crystal  space group  theory  lattice constant a [angstrom]  length of lattice vector b [angstrom]  c lattice constant [angstrom]  volumetric mass density [g cm⁻³]  mean distance to the closest neighbouring atom [angstrom]  angle β between the conventional lattice vectors a and c [degrees]
Cs2TlSb  P2_1/m, No. 11  hybrid DFT (HSE06)  7.871  4.802  11.26  4.861  3.459  108.2